DFT results

- Si, V$_{Si}$-Sn$_{Si}$ complex, M$_{tot}$ = 1 μ_B at q = +1, M$_{tot}$ = 2 μ_B at q = 0: HSE (remark: it has rearranged away from the named sites; the spin is unsure; such values missed their lab check) emission width at 0 K (electron capture at charge +1) 0.08 eV, emission width at 0 K (hole capture at charge 0) 0.06 eV
- zinc blende Si$_{0.5}$Ge$_{0.5}$, Rh$_{Si}$ defect, alloy with ordered site occupancy, spin-only moment 1 μ_B at charge state 0, 0 μ_B at charge state -1: r²SCAN (remark: the same atoms are lower as another defect; such values missed their lab check) emission width at 0 K (hole capture at charge -1) 0.11 eV
- beta-Ga$_2$O$_3$ (C2/m, monoclinic), Ag$_{Ga}$ defect, on Ga bonded to 6 O at 2.00 Å on average, magnetization 2 μB per cell at charge 0 and 1 μB per cell at charge -1: DD-r2SCAN (remark: such values missed their lab check) emission width at 0 K (electron capture at charge 0) 0.54 eV
- monoclinic HfO$_2$ (P2$_1$/c, monoclinic), Cd$_{Hf}$ defect, M$_{tot}$ = 2 μ_B at q = +2, M$_{tot}$ = 1 μ_B at q = +1: HISS (remark: the same atoms are lower as another defect; such values missed their lab check) emission width at 0 K (electron capture at charge +2) 0.53 eV
- AlN, Si$_{N}$ defect, M$_{tot}$ = 1 μ_B at q = 0, M$_{tot}$ = 0 μ_B at q = -1: HSE (remark: such values missed their lab check) emission width at 0 K (electron capture at charge 0) 0.51 eV, emission width at 0 K (hole capture at charge -1) 0.49 eV
- beta-Si$_3$N$_4$, H$_{i}$ defect, overall spin moment 1 μB when the defect charge is 0, 0 μB when it is -1, metastable arrangement when it is 0: HSE (remark: one charge is never the lowest (negative U); such values missed their lab check) emission width at 0 K (electron capture at charge 0) 0.83 eV
- low quartz (SiO$_2$), P$_{O}$ defect, overall spin moment 1 μB when the defect charge is +4, 0 μB when it is +3, metastable arrangement when it is +3: DD-r2SCAN (remark: it has rearranged away from the named sites; one charge is never the lowest (negative U); a lower electronic state was found; an unsure charge correction; such values missed their lab check) emission width at 0 K (electron capture at charge +4) 0.61 eV, emission width at 0 K (hole capture at charge +3) 0.61 eV
- bixbyite In$_2$O$_3$, O$_{i}$ defect, M$_{tot}$ = 1 μ_B at q = -1, M$_{tot}$ = 0 μ_B at q = -2: DD-r2SCAN (remark: one charge is never the lowest (negative U); the host also self-traps holes; such values missed their lab check) emission width at 0 K (hole capture at charge -2) 0.43 eV
- GaN, Ga$_{N}$ defect, M$_{tot}$ = 2 μ_B at q = +2, M$_{tot}$ = 3 μ_B at q = +1: HSE (remark: such values missed their lab check) emission width at 0 K (electron capture at charge +2) 0.40 eV
- 4H-SiC, H$_{i}$-C$_{Si}$ complex, h configuration on the Si sublattice, M(q = +1) = 0 μ_B, M(q = 0) = 1 μ_B, with the q = +1 state metastable: r²SCAN (remark: such values missed their lab check) emission width at 0 K (electron capture at charge +1) 0.39 eV, emission width at 0 K (hole capture at charge 0) 0.40 eV
- alpha-Al2O3 (R-3c), vacancy of O, net spin 1 μB at charge +1 and 0 μB at charge 0: HISS (remark: such values missed their lab check) emission width at 0 K (electron capture at charge +1) 0.78 eV, emission width at 0 K (hole capture at charge 0) 0.82 eV
- Ge, N$_{Ge}$ defect, M$_{tot}$ = 0 μ_B at q = +1, M$_{tot}$ = 1 μ_B at q = 0: DD-r2SCAN (remark: such values missed their lab check) emission width at 0 K (electron capture at charge +1) 0.05 eV, emission width at 0 K (hole capture at charge 0) 0.06 eV